DFT results

We ran optB88-vdW on VWC₂ (space group #44) and found that its DOS near EF (about ±0.4 eV) is 0.672 states/eV per atom.
When Mg substituting for Ag in La4Pt3Ag (space group Pmm2) (1 in 4) is calculated with HSE06, the DOS near EF (about ±0.4 eV) is 0.655 states/eV per atom.
When a neutral Sr interstitial in SrRu2IrGa4 (space group R-3m) (32-atom cell) is calculated with MS-PBEl, the DOS near EF (about ±0.4 eV) is 0.511 states/eV per atom.
When Si-site As in Y₂PtSi₃ (space group #191) (1 in 12) is calculated with PBEsol, the DOS near EF (about ±0.4 eV) is 0.331 states/eV per atom.
We ran r2SCAN+rVV10 on a neutral interstitial C atom in CuIn₄ (space group #12) (30-atom cell) and found that its DOS near EF (about ±0.4 eV) is 0.358 states/eV per atom.
When a neutral Ir vacancy in Ti₃Ir (space group #71) (36-atom cell) is calculated with r2SCAN+SOC, the DOS near EF (about ±0.4 eV) is 0.993 states/eV per atom.
We ran PBEsol on a neutral La vacancy (next to 6 P) in La5P4Sb (space group C2/m) (30-atom cell) and found that its DOS near EF (about ±0.4 eV) is 0.535 states/eV per atom.
We ran HSE06 on O-site F (site 2 of 3) in Sr₃Cu₂O₅ (space group #71) (1 in 25) and found that its DOS near EF (about ±0.4 eV) is 0.145 states/eV per atom.
When Bi-site Sb in Pt₂Bi₃Te (space group #147) (1 in 18) is calculated with HISS, the DOS near EF (about ±0.4 eV) is 0.363 states/eV per atom.
We ran rVV10 on YSb4Te7 (space group P-3m1) and found that its DOS near EF (about ±0.4 eV) is 0.430 states/eV per atom.
We ran HSE06 on Ni-site Au in MgTiNi₄ (space group #216) (1 in 16) and found that its DOS near EF (about ±0.4 eV) is 0.553 states/eV per atom.
When Mg5Sn2 (space group Ibam) is calculated with BLYP, the DOS near EF (about ±0.4 eV) is 0.383 states/eV per atom.